Calculated properties

- AsGa, vacancy-Si pair (VAs–SiGa), charge 0, atom: As with 1 Si at 2.46 Å and 3 Ga at 2.46 to 2.47 Å, 2.5 Å from the defect: r²SCAN ΔSCF (remark: such values missed their lab check; one k-point can split like atoms by about 0.3 eV) As 3d core-level shift relative to the perfect crystal 0.02 eV, As 3d BE shift due to initial-state effects, relative to the perfect lattice 0.06 eV, final-state contribution to the As 3d core-level shift relative to the perfect crystal -0.04 eV
- AlN, As substituting for N (AsN), charge 0, atom: As with 4 Al at 2.23 to 2.27 Å, part of the defect: PBEsol ΔSCF on r²SCAN geometries (remark: such values missed their lab check) ΔEB(As 3d) relative to As_Al (q = +2) -5.85 eV
- CuAu-type In0.5Ga0.5As, In-on-As antisite (InAs), In and Ga in alternate (001) planes (the real alloy is mostly random), charge 0, atom: As with 2 Ga at 2.51 Å and 2 In at 2.69 to 2.74 Å, 3.9 Å from the defect: r²SCAN ΔSCF (remark: such values missed their lab check; one k-point can split like atoms by about 0.3 eV) As 3d core-level shift relative to the perfect crystal 0.12 eV, As 3d BE shift due to initial-state effects, relative to the perfect lattice 0.27 eV, final-state contribution to the As 3d core-level shift relative to the perfect crystal -0.15 eV
- AlAs, interstitial H atom (H_i), charge -1, atom: As with 4 Al at 2.41 to 2.44 Å, 2.8 Å from the defect: HSE06 ΔSCF on r²SCAN geometries (remark: such values missed their lab check) As 3d core-level shift relative to the perfect crystal -0.59 eV
- Al2O3/As-terminated In0.5Ga0.5As(001), As atom (bonded to 1 Al at 2.42 Å, 1 As at 2.52 Å, 1 Ga at 2.64 Å and 1 In at 2.66 Å; 1.3 Å into the In0.5Ga0.5As from the interface) in a stack: r²SCAN ΔSCF on HSE06 geometries (remark: atoms' shifts narrowly missed their lab check; one small model of the interface; the alloy is an ordered stand-in) ΔEB(As 3d) referenced to the average line position inside the In0.5Ga0.5As 0.07 eV
- α-quartz SiO2 (P3221), As on Si's site next to Mg on Si's site, charge -1, atom: As with 4 O at 1.62 to 1.71 Å, part of the defect: PBEsol ΔSCF on r²SCAN geometries (remark: such values missed their lab check) ΔEB(As 3d) relative to As_Si (q = +1) -2.36 eV
- Al2O3/As-terminated GaAs(001), As atom (bonded to 2 Al at 2.42 to 2.47 Å and 2 Ga at 2.55 to 2.56 Å; 0.7 Å into the GaAs from the interface) in a stack: PBEsol ΔSCF on HSE06 geometries (remark: atoms' shifts narrowly missed their lab check; one small model of the interface) ΔEB(As 3d) referenced to the average line position inside the GaAs 0.24 eV, initial-state As 3d CLS (vs. GaAs interior average) 0.01 eV, final-state term of ΔEB(As 3d) relative to the mean line in the GaAs interior 0.23 eV
- 4H-CSi (P6_3mc), N-As pair (N_i–As_Si), 4H polytype, charge 0, on the Si site with 4 C at 1.89 to 1.90 Å, atom: As with 4 C at 1.88 to 1.93 Å, part of the defect: HSE06 ΔSCF on r²SCAN geometries (remark: such values missed their lab check) ΔEB(As 3d) relative to As_Si (q = +1) -0.79 eV
- Ge, N-As pair (NGe–AsGe), at the measured lattice, charge 0, atom: As with 3 Ge at 2.45 to 2.46 Å and 1 N at 3.14 Å, part of the defect: PBEsol ΔSCF on r²SCAN geometries (remark: such values missed their lab check; one k-point can split like atoms by about 0.3 eV; less sure, as charge may have moved towards the hole) ΔEB(As 3d) relative to As_Ge (q = +1) -0.95 eV
- pseudomorphic AlAs on GaAs(001), As atom (bonded to 4 Al at 2.46 Å; 7.8 Å into the AlAs from the interface) in a stack: PBEsol ΔSCF on HSE06 geometries (remark: atoms' shifts narrowly missed their lab check; one small model of the interface; includes this model's interface dipole) ΔEB(As 3d) referenced to the average line position inside the GaAs -0.09 eV, initial-state As 3d CLS (vs. GaAs interior average) -0.34 eV, final-state term of ΔEB(As 3d) relative to the mean line in the GaAs interior 0.25 eV
- diamond cubic Si (Fd-3m), As on Si's site next to Zn on Si's site, charge -1, atom: As with 3 Si at 2.39 Å and 1 Zn at 2.46 Å, part of the defect: HSE06 ΔSCF on r²SCAN geometries (remark: such values missed their lab check; one k-point can split like atoms by about 0.3 eV) ΔEB(As 3d) relative to As_Si (q = +1) -1.21 eV
- pseudomorphic In0.5Ga0.5As on InP(001), As atom (bonded to 2 Ga at 2.49 Å and 2 In at 2.62 Å; 9.6 Å into the In0.5Ga0.5As from the interface) in a stack: HSE06 ΔSCF (remark: atoms' shifts narrowly missed their lab check; one small model of the interface; the alloy is an ordered stand-in) ΔEB(As 3d) referenced to the average line position inside the In0.5Ga0.5As 0.00 eV
- GaN, H-As pair (H_i–As_N), charge -1, atom: As with 4 Ga at 2.26 to 2.30 Å, part of the defect: r²SCAN ΔSCF (remark: such values missed their lab check) ΔEB(As 3d) relative to As_Ga (q = +2) -5.51 eV, initial-state component of the As 3d XPS chemical shift, referenced to arsenic substituting for gallium in the +2 charge state -5.56 eV, core-hole screening contribution to the As 3d binding-energy shift with respect to substitutional As_Ga with charge +2 0.05 eV
- HfO2 on (110)-oriented GaAs, As atom (bonded to 3 Ga at 2.45 to 2.51 Å; 0.6 Å into the GaAs from the interface) in a stack: PBEsol ΔSCF on HSE06 geometries (remark: atoms' shifts narrowly missed their lab check; one small model of the interface) ΔEB(As 3d) referenced to the average line position inside the GaAs -0.21 eV, initial-state As 3d CLS (vs. GaAs interior average) -0.21 eV, final-state term of ΔEB(As 3d) relative to the mean line in the GaAs interior 0.00 eV